Calculated properties

When Ru₂BaP₂ (I4/mmm) is calculated with DFT-PBEsol, the intrinsic resistivity at 300 K is 19.8 micro-ohm cm.
We ran PET-OMat-S (machine-learned potential) on LiKTe (P4/nmm) (-1% strain applied along the [001] axis) and found that its isotropic average of the lattice thermal conductivity tensor at 300 K is 1.951 W m-1 K-1, its lattice thermal conductivity κ_⊥ (normal to c) at 300 K is 2.283 W m-1 K-1, its c-axis lattice thermal conductivity at 300 K is 1.287 W m-1 K-1 and its average lattice thermal conductivity of the isotopically pure crystal at 300 K is 2.009 W m-1 K-1.
In the lab, NbSi2 (P6422) shows a density of 5.65 g/cm³ (CrSi2 type, from lattice parameters) and a = 4.795 Å (hexagonal). We ran DFT-PBEsol on C40 niobium disilicide and found that its density is 5.739 g/cm^3, its ⟨d_NN⟩ is 2.571 Å, its a-axis length is 4.770 Å, its length of lattice vector c is 6.568 Å and its ⟨d⟩ from the Nb site to its 10 NNs is 2.694 Å.
When ZrO2 (monoclinic, P21/c) is measured, the highest zone-centre phonon is 757 cm⁻¹ (highest Raman-active mode, Raman spectroscopy). We ran PET-OMAD-S (machine-learned potential) on anatase-type zirconium dioxide (I4₁/amd) (remark: without LO-TO splitting) and found that its maximum zone-center phonon frequency (no LO-TO splitting) is 604 cm-1.